crystal; symmetry; system; theory; remark; net spin magnetisation per cell [Bohr magnetons]; maximum spin magnetic moment on a single atom [Bohr magnetons]
ordered InP₀.₅As₀.₅; P4̄m2, tetragonal; neutral vacant indium site (VIn), supercell of 32 atoms; PBE+D3(BJ); doubtful: the moment doesn't fit the electron count, so bands are partly filled on this k-mesh; 1.888; 0.134
cubic SrTiO3; Pm-3m; V substituting for Ti, 25% V; PBEsol; doubtful: the moment doesn't fit the electron count, so bands are partly filled on this k-mesh; 0.868; 0.594